DFT results

Within DFT (LDA), Na2Mg2AsBi in P4mm, no. 99 is found to have a calculated energy gap of 0.32 eV.
Within DFT (r2SCAN), MnP-type NiSi is found to have a calculated energy gap of 0.00 eV. Experimentally, it has a band gap of 0 eV (metallic, no gap).
Within BLYP, Mg4ZnS2Se3 in Imm2, no. 44 (-0.75% biaxial strain in the (001) plane) is found to have a calculated energy gap of 2.64 eV.
Within hybrid DFT (HSE06), TaW2Nb in Pm (on the lattice of TaW2Mo) is found to have a calculated energy gap of 0.00 eV.